According to ωB97X-D3(BJ), the gas-phase reaction between SiH₂(CH₃)₂ and OH yielding SiH(CH₃)₂ and H₂O by abstraction has a O-H distance (new bond in the second product) of 0.96 Å, a O-H Mayer bond order (new bond in the second product) of 1.00 and a Hirshfeld charge on the O in the second product of -0.33 e. At the LAK on r2SCAN geometries level, an O atom (bonded to 3 Ga; 3.70 Å from the defect) at interstitial H (charge +1; as a hydroxyl; nearest metals Ga at 2.4 Å, Ga at 2.5 Å, Ga at 2.5 Å, Ga at 2.7 Å and Ga at 2.8 Å) in non-crystalline Ga₂O₃ (remark: such values missed their lab check; a learned potential made the glass) shows a quadrupole coupling C_Q of ¹⁷O of 2.52 MHz.